Si on C's site next to Si on C's site in 4H-SiC (P63mc) (4H polytype, charge +1, spin 1/2, on the hexagonal site of C and the hexagonal site of C, about Cs symmetry, nucleus: Si with 4 Si at 2.17 to 2.22 Å, part of the defect and with the most spin, mean of 2 alike) was studied in DFT-HSE06, where its Voronoi spin population of the atom equals 0.167 electrons, its s-orbital spin population in the atom's PAW sphere equals 0.005 electrons, its local p-channel spin population (PAW-sphere projection) equals 0.082 electrons and its atomic d spin population ρd (PAW sphere) equals 0.011 electrons. The reaction O-H* + (O)2InMe* → (O)3In* + CH4 (later ligand exchange; following O-H* + InMe3 → O-InMe2* + CH4 and then O-H* + O-InMe2* → (O)2InMe* + CH4; the grafted In is bonded to three O of the surface) on hydroxylated bixbyite In2O3(111) (3.4 bridging OH nm⁻²) (in-plane supercell area 1.78 nm²) was studied in r²SCAN+rVV10 (remark: charge probably enters the slab's conduction band, so it's sensitive to the k-mesh and method; the saddle covers only a later part of the step), where its net Bader charge of the reacting O atom at the saddle point equals -0.78 e, its net Bader charge of the reacting H atom at the saddle point equals 0.21 e, its net Bader charge of the reacting In atom at the saddle point equals 1.79 e and its net Bader charge of the reacting C atom at the saddle point equals -0.11 e. Within RPBE//rev-vdW-DF2, CH2CHCHC(a) → CHCHCHC(a) + H(a) on the Rh(100) facet is found to have a reaction barrier measured from the adsorbed reactant of 0.41 eV. The band of the Si-N stretch of NH2 bonded to Si (the higher in wavenumber of 2 such; 2 modes per cell) at the reacting site after the step N-H* + Hf(NMe2)4 → N-Hf(NMe2)3* + HNMe2 on β-Si3N4(0001) surface terminated with 6.0 NH2 and 6.0 NH per nm² (1.5 nm² per periodic cell) was studied in DFT-PBEsol (remark: not checked against measurements; the product may have lower forms; rough, from few k-points), where its infrared band strength per cell, summed over the two in-plane axes equals 240 km/mol.